With r2SCAN+rVV10 with HSE06 band edges, we obtain for the Si2N2O(110)/TaON(100) interface a valence band offset of Si2N2O with respect to TaON of -0.174 eV and a conduction band offset of Si2N2O with respect to TaON of 3.40 eV.